hexagonal CsAcO2 in No. 194 by r2SCAN -> lowest optical-branch frequency at the BZ center (negative for an imaginary mode) 25.05 cm-1, mean high-frequency relative permittivity 3.704, static refractive index n(0) averaged over directions 1.925
Na2ScInI4Br2 in P-1 by r2SCAN -> V/N 37 A^3/atom
monoclinic ZrSe2Br2 in No. 12, (001)-plane biaxial strain: -3.6%, cell clamped out of plane by rVV10 (remark: without LO-TO splitting) -> ω_max(Γ) 302 cm-1
cubic molybdenum dinitride in No. 227 by HSE06 -> theoretical band gap 0.8 eV